Simulation summary

compound; system; functional; remark; core-level F 1s binding-energy shift (relative to F bonded to Si in gaseous SiF2) [eV]
amorphous HfO2 with 6.7 OH per nm²; "F atom (bonded to Si; accepting an H bond from O) of intact adsorbed SiF2, coverage 0.84 per nm²"; PBEsol ΔSCF on r2SCAN+rVV10 geometries; "not checked against measurements; one small patch, and a learned potential made the glass"; -2.87